Simulation summary

* trigonal ordered GaAs0.5Sb0.5 [P3m1], at 6 gigapascals: DFT-PBEsol average volume per atom 23.5 Å³/atom